crystal  functional  intergranular segregation free energy [eV]  E_seg,min [eV]  misfit volume ΔV [Å3]
sulfur in copper at 850 K  DFT-r2SCAN  -0.917  -1.27  3.91
P in Cu at 900 K  DFT-r2SCAN  -0.818  -1.05  1.30